We ran DFT (r2SCAN) on Pb2HfSnO6 in P4/mmm and found that its mean electron mass is 0.30 m_e.
When Pb₃WO₅BrCl in No. 63 is calculated with r2SCAN+SOC (remark: doubtful), the mean electron mass is 2.30 m_e.
We ran r2SCAN+rVV10 on InGa₃Se₃S in No. 156 and found that its mean electron mass is 0.17 m_e.
When orthorhombic Ba2SiO4 in Pnma is calculated with DFT-PBEsol, the mean electron mass is 0.55 m_e.